First-principles data

rev-vdW-DF2 run on CH2CH(ads) → CH2C(ads) + H(ads) on the Rh(100) surface finished: C-H distance in the transition state (breaking bond) = 1.46 Å, magnitude of the transition state's imaginary frequency (rigid slab) = 627 cm-1, net Bader charge on the adsorbate in the transition state = -0.35 e, zero-point correction to the forward barrier = -0.09 eV
rev-vdW-DF2 run on Ir(acac)(CO)2* → Ir(CH3C(O)CC(CH3)O)(CO)2* + H* on Ir(211) with 7.7 preadsorbed O atoms per nm², 1.82 nm² cell, acac: acetylacetonate finished: C-H distance in the transition state (breaking bond) = 1.51 Å, magnitude of the transition state's imaginary frequency (rigid slab) = 766 cm-1, net Bader charge on the adsorbate in the transition state = 0.17 e, zero-point correction to the forward barrier = -0.16 eV
rev-vdW-DF2 run on the reaction HCHO* → HCO* + H* on Mo(110) precovered with 12.5 CO per nm², 1.12 nm² cell (remark: the barrier may be too high, as the path starts above the reactants' lowest state) finished: C-H distance in the transition state (breaking bond) = 1.57 Å, magnitude of the transition state's imaginary frequency (rigid slab) = 576 cm-1, net Bader charge on the adsorbate in the transition state = -0.76 e, zero-point correction to the forward barrier = -0.18 eV
rev-vdW-DF2 run on HCOOH* → COOH* + H* step on the (0001) facet of Ru precovered with 1.3 DMPD per nm², 1.59 nm² cell, dmpd: 2,4-dimethylpentadienyl (remark: the saddle has no imaginary mode on a rigid slab) finished: C-H distance in the transition state (breaking bond) = 1.17 Å, net Bader charge on the adsorbate in the transition state = -0.53 e, zero-point correction to the forward barrier = -0.07 eV
rev-vdW-DF2 run on reaction Ti(N(CH3)2)4* → Ti(CH3NCH2)(N(CH3)2)3* + H* on Si-terminated C54-TiSi2(111) precovered with 8.8 Si per nm², 1.82 nm² cell (remark: the search may have missed a lower arrangement of the layer) finished: C-H distance in the transition state (breaking bond) = 1.89 Å, magnitude of the transition state's imaginary frequency (rigid slab) = 185 cm-1, net Bader charge on the adsorbate in the transition state = -0.31 e, zero-point correction to the forward barrier = -0.13 eV
rev-vdW-DF2 run on the reaction CH2C(C)CH2* → CH2C(C)CH* + H* on Al/Ru-terminated RuAl(110) finished: C-H distance in the transition state (breaking bond) = 1.60 Å, magnitude of the transition state's imaginary frequency (rigid slab) = 858 cm-1, net Bader charge on the adsorbate in the transition state = -1.41 e, zero-point correction to the forward barrier = -0.16 eV
rev-vdW-DF2 run on *CH3C → *CH2C + *H on the Co/Si-terminated CoSi2(110) facet finished: C-H distance in the transition state (breaking bond) = 1.73 Å, magnitude of the transition state's imaginary frequency (rigid slab) = 756 cm-1, net Bader charge on the adsorbate in the transition state = -1.60 e, zero-point correction to the forward barrier = -0.13 eV
rev-vdW-DF2 run on the reaction CHCNH* → CCNH* + H* on Pt(111) finished: C-H distance in the transition state (breaking bond) = 1.47 Å, magnitude of the transition state's imaginary frequency (rigid slab) = 780 cm-1, net Bader charge on the adsorbate in the transition state = -0.10 e, zero-point correction to the forward barrier = -0.14 eV
rev-vdW-DF2 run on CH2CCHC(CH2)O* → CH2C(O)CHCCH* + H* on the Al-terminated NiAl(100) surface finished: C-H distance in the transition state (breaking bond) = 1.65 Å, magnitude of the transition state's imaginary frequency (rigid slab) = 878 cm-1, net Bader charge on the adsorbate in the transition state = -3.49 e, zero-point correction to the forward barrier = -0.14 eV